DFT results

Compound, Symmetry, Method, Result
SrSc4Zn5, P4/mmm, DFT-r2SCAN, bulk modulus 67 GPa
Cu3MoS4, "P-43m, no. 215", DFT-r2SCAN, log moment slope with log volume 0.21; hydrostatic bulk modulus 40.7 GPa
MgZnPdF6, P-31c, DFT-r2SCAN, electron density of states mass 30 m_e; effective density of conduction states at 300 K 4.1e+21 per cm³; distance to the next conduction band of its spin 0.01 eV; hole mass 24 m_e; hole density of states mass 28 m_e; effective density of valence states at 300 K 3.8e+21 per cm³
Ba3Cu6Ga5, Immm, DFT-r2SCAN, colour CIELAB (L*) 79; colour CIELAB (a*) 0.00; colour CIELAB (b*) 8; colour CIELAB (C*) 8